Calculated properties

[PET-OMat-S (machine-learned potential)] Cr2Ni5Rh (No. 139): Debye temperature derived from elastic moduli = 496.6 K
[HSE06] TaNb2Ir (No. 131): DOS within ~0.4 eV of E_F = 0.456 states/eV per atom
[PBEsol] Sn3Ge5Si4 (No. 6): DOS within ~0.4 eV of E_F = 0.090 states/eV per atom, G_H = 40.66 GPa, Hill-averaged Young's modulus = 101.0 GPa, Poisson's ratio ν_H in the Hill approximation = 0.242, calculated Vickers hardness (empirical relation) = 6.140 GPa
[PBEsol] V5O12 (No. 1), neutral missing vanadium atom (Va_V) (site 4 of 5), 34-atom cell, O-rich (remark: doubtful: the cell, or its vacuum, may be too small for this result): defect formation energy = 3.14 eV
[HISS] Pb3CdSeTe3 (010) surface (No. 8), 8.8 Å film: theoretical band gap = 1.60 eV
[PBEsol] Ca4Mg (No. 114) (remark: without LO-TO splitting): highest-frequency Γ mode without LO–TO splitting = 206 1/cm
[HSE06] Zr2Pt2Ga (C2/c), (100) surface, 17.7 Å film (remark: doubtful: it includes the strain energy of another functional's geometry): surface energy σ = 2.00 J m-2
[rVV10] HfTiI6 (No. 162), neutral missing I atom (VI), 24-atom cell, from the pure elements (remark: doubtful): defect formation energy = 2.89 eV
[mBEEF] WPt6Au (No. 123): DOS within ~0.4 eV of E_F = 0.707 states/eV per atom
[PBEsol] Ti2Ni9Sb (No. 123), neutral missing Ni atom (VNi) (site 2 of 4), 48-atom cell, from the pure elements: defect formation energy = 2.17 eV
[r2SCAN] YRh2PdGa4 (No. 166), neutral missing Ga atom (VGa) (10-fold site), 32-atom cell: mean outward relaxation of the nearest neighbours around the defect = -0.026 angstrom, largest host-atom relaxation distance = 0.072 angstrom
[HSE06] BaLaAu4, (11-20)-cut slab, about 7 Å thick (on the ordered crystal's own axes), with Pt for the outermost Au: electron work function = 3.47 eV
[PBEsol] BaIr2BAs (100) surface (No. 107), 7.9 Å film: DOS within ~0.2 eV of E_F = 0.465 states/eV per atom
[r2SCAN] CdGa4P4S (No. 8), Ti substituting for Ga (TiGa) (site 2 of 4), 1 in 12: lattice parameter along the a axis = 6.756 angstrom, lattice constant b = 3.901 angstrom, c = 16.32 angstrom, average distance from the dopant site to its 4 nearest neighbors = 2.424 angstrom, ΔV/V (per-atom volumes) = 0.918 %
[r²SCAN+SOC] TaAsSe (Immm): theoretical band gap = 0.00 eV
[PET-OMat-S (machine-learned potential)] Cs2PbCl2Br2 (I4/mmm): V/N = 43.0 Å3/atom
[r2SCAN] ScRu2Ge2 (I4/mmm), neutral Ge interstitial, 25-atom cell, from the pure elements: defect formation energy = 1.95 eV
[PBEsol] YPd2Si2 (No. 139): DOS within ~0.4 eV of E_F = 0.506 states/eV per atom
[r²SCAN+rVV10] VPt14Ni (No. 123): DOS within ~0.4 eV of E_F = 1.161 states/eV per atom, spin polarization ratio near the Fermi energy = -1.13 %, highest spin moment of any atom = 1.111 Bohr magnetons
[MACE-MPA-0 (machine-learned potential)] Hf2ZrNi2Si3 (No. 12), Ag substituting for Ni (AgNi) (site 1 of 2), 1 in 12: substitutional energy = 1.91 eV
[MACE-MPA-0 (machine-learned potential)] InAlSe2 (No. 160), neutral Se-on-Al antisite (SeAl), 28-atom cell, from the pure elements: defect formation energy = 3.05 eV
[HSE06] Na2Li2PbSb2 (R-3m): formation energy from the elements = -0.48 eV atom⁻¹
[rev-vdW-DF2] In2CAt2 (P-3m1): theoretical band gap = 0.00 eV
[MACE-MPA-0 (machine-learned potential)] Hf4CoP (P4/mcc): formation energy from the elements = -0.63 eV atom⁻¹
[r2SCAN] K2NaCdF6 (No. 87), neutral missing F atom (VF) (4-fold site), 30-atom cell (remark: doubtful: the average over energy may be far from the value at the Fermi level itself, and can even change the other way): DOS within ~0.4 eV of E_F = 0.475 states/eV per atom
[HSE06] Ba2AuP, (110)-cut slab, about 8 Å thick (on the ordered crystal's own axes), with As for the outermost P: theoretical band gap = 0.60 eV
[PBEsol+DMFT] CrRu2Zn (No. 123), Mg substituting for Zn (MgZn), 25% Mg: maximum PM-phase persistent d-shell moment = 0.508 Bohr magnetons, max. d-shell μ_inst = 2.037 Bohr magnetons
[PET-MAD-S 1.6 (machine-learned potential)] Ta2AuAl (No. 139): lowest ω_opt(Γ) (< 0 if imaginary) = 88.39 1/cm
[r2SCAN] Mg2CoZn3 (No. 166), neutral Mg-on-Co antisite (MgCo), 24-atom cell: mean outward relaxation of the nearest neighbours around the defect = 0.100 angstrom, largest host-atom relaxation distance = 0.114 angstrom
[GW (G₀W₀@PBEsol)] CdTiTeO6 (No. 149): theoretical band gap = 3.93 eV
[HSE06] AgMnSe2 (R3m), Ga substituting for Mn, 1 in 7 (remark: not the ground state; doubtful: it includes the strain energy of another functional's geometry): substitutional energy = 0.77 eV
[r2SCAN] MgCd2S2Te (11-20) surface (No. 156), 8.5 Å film: theoretical band gap = 2.02 eV